Simulation summary

Pt3O8 (R-3) (-1% biaxial strain in the (0001) plane) was studied in TM, where its cell volume per atom equals 10.4 A^3/atom. Within PET-OMat-S+D3(BJ) (machine-learned potential), Al2TeSe (P-6m2, no. 187) is found to have a modulus of rigidity (Hill average) of 16.40 GPa, a VRH-averaged elastic modulus E of 41.06 GPa, a second-order elastic constant C11 of 80.70 GPa, a second-order elastic constant C12 of 22.47 GPa, a second-order elastic constant C13 of 9.88 GPa and a second-order elastic constant C33 of 31.87 GPa.